Computed values

| Crystal | Space group | Case | Method | Result |
|---|---|---|---|---|
| ordered Ba₀.₅Sr₀.₅Co₂O₄ | P3̄, no. 147 | uniaxially strained by +1.5% along [0001] | MACE-MPA-0 (machine-learned potential) | volume 14.9 Å³/atom |
| CH₃Cl | Cmc2₁, no. 36 | pressure: 1.5 GPa | r2SCAN+D3(BJ) | volume 10.2 Å³/atom |
| C₂₄Cl₁₆N₂ | P2₁/c, no. 14 | - | DD-r2SCANH | computed band gap 3.09 eV |
| Pd₅SnTe₂ | I4/mmm, no. 139 | - | r2SCAN+D3(BJ) | density of states within about 0.2 eV of the Fermi level 0.359 states/eV per atom |